First-principles data

ScTlTe3 (space group Cmc21) by HSE06+D3(BJ) => cell volume per atom 31 Å^3/atom